First-principles data

Crystal & Case & Method & Remark & d_min(C–Mo), adsorbate C to surface Mo [Å] & C–O bond length in the adsorbate [Å] \\
\hline
CO on Mo(321) with 10.8 preadsorbed N atoms per nm² & lateral cell area: 1.11 nm² & rev-vdW-DF2 & the surface itself rearranges; the layer rearranges into a lower form than its reference; the search may have missed a lower arrangement of the layer & 2.02 & 1.17 \\